Simulation summary

r2SCAN+rVV10 predicts that the TiO2-terminated (001) surface of tetragonal SrTiO3, bare before adsorbing 14.9 HF per nm² (1.21 nm² cell) (remark: a rebuilt layer, which a real surface needn't reach) has a surface-modification-induced change in vacuum level relative to the electrostatic potential at the slab center of 0.26 eV.
r2SCAN+rVV10 gives I/Ge(100), coverage 7.8 I nm⁻², adsorbed on the clean p(2×2) buckled-dimer reconstruction (1.28 nm² cell) (remark: a rebuilt layer, which a real surface needn't reach; this method missed its lab check on level shifts) a surface-modification-induced change in vacuum level relative to the electrostatic potential at the slab center of 0.89 eV.
rev-vdW-DF2//r2SCAN+rVV10 predicts that initially bare 4H-SiC(11-20) after adsorption of 1.9 Cl per nm² (1.07 nm² cell) (remark: r2SCAN+rVV10 missed its lab check on level shifts) has a surface-modification-induced change in vacuum level relative to the electrostatic potential at the slab center of 0.29 eV.
r2SCAN+rVV10 predicts that a rearranged form of bare β-Si3N4(0001), after adsorbing 5.3 Cl per nm² (1.50 nm² cell) (remark: a rebuilt layer, which a real surface needn't reach) has a surface-modification-induced change in vacuum level relative to the electrostatic potential at the slab center of 0.44 eV.